Simulation summary

r²SCAN gives the $\mathrm{V_{Zn}}$ (q = 0) defect (site 2 of 3) in MgCd$_{2}$Zn$_{3}$Te$_{6}$ (magnesium cadmium zinc telluride) (Pmm2, no. 25) (24-atom host supercell, chemical potentials taken from the elemental phases) a defect formation energy of 2.81 eV.
r²SCAN gives Cl$_{3}$IK$_{4}$ (Pm$\bar{3}$m, no. 221) a speed of sound (shear waves, polycrystal) of 1.961 km/s and a θ$_{D}$^el of 198.2 K.
BLYP predicts that the $\mathrm{Al_{Fe}}$ defect (site 2 of 3) in intermetallic Fe$_{5}$Pt$_{4}$Ni$_{7}$ (Pmmm, no. 47) (doped with 20% aluminum) has a density of states within about 0.4 eV of the Fermi energy of 0.850 states/eV per atom, a spin polarisation in the vicinity of the Fermi level of -53.75 %, a total magnetization of the cell of 17.32 μB and a largest on-site spin moment of 3.071 μB.
r²SCAN predicts that a (10$\bar{1}$1)-oriented slab of intermetallic Nb$_{6}$Ni$_{7}$ (roughly 8 Å in thickness, outermost Nb sites occupied by Ta) has a density of states within about 0.2 eV of the Fermi energy of 1.066 states/eV per atom.
r²SCAN gives a (0 0 1)-oriented surface of Cu$_{4}$ZrS$_{4}$ (copper zirconium sulfide) (I$\bar{4}$2m, no. 121) (film 21.4 angstroms in thickness) a surface energy γ of 0.23 J/m^2.
r²SCAN gives Ir$_{3}$S$_{8}$ (iridium sulfide) (R$\bar{3}$, no. 148) a density of states within about 0.4 eV of the Fermi energy of 0.232 states/eV per atom.
HSE gives a (1 1 0)-oriented surface of intermetallic Ca$_{3}$Mg$_{4}$La (P4/mmm, no. 123) (film 11.1 angstroms in thickness) a WF of 3.07 eV.
r²SCAN predicts that the $\mathrm{Au_{Zn}}$ defect in Cd$_{3}$Se$_{3}$TeZn (Pm, no. 6) (1 out of 4) has an a of 7.138 angstrom, a length of lattice vector b of 4.300 angstrom, a c-axis length of 7.536 angstrom, a mean dopant–neighbour distance over the 4 closest atoms of 2.649 angstrom and a ΔV/V (per-atom volumes) of 0.575 %.
PET-OMAD-S (machine-learned potential) predicts that ZrCuGaSe$_{3}$ (zirconium copper gallium selenide) (Cmcm, no. 63) has a lowest optical-branch frequency at the BZ center (negative for an imaginary mode) of 29.85 1/cm.
r²SCAN gives BInP$_{2}$ (R3m, no. 160) an a of 3.674 angstrom, a c-axis length of 37.52 angstrom, a crystallographic density D$_{x}$ of 4.261 g cm⁻³, an average nearest-neighbor distance of 2.162 angstrom and a shortest nearest-neighbor distance of 1.944 angstrom.
revTPSS gives InGaAl8As4Sb6 (Pm) a threshold energy for strong absorption (10 per micrometer) of 2.125 eV, a power reflection coefficient at 589 nm of 38.07 %, a n at 589 nm of 4.172, an optical constant k at λ = 589 nm of 0.446, a n at 193 nm of 0.913 and an optical constant k at λ = 193 nm of 2.318.
GGA-PBEsol predicts that the $\mathrm{Te_{Cl}}$ defect (site 1 of 2) in Zr$_{6}$NiCl$_{15}$ (zirconium nickel chloride) (Im$\bar{3}$m, no. 229) (1 out of 30) has a substitution energy E$_{sub}$ of 1.99 eV.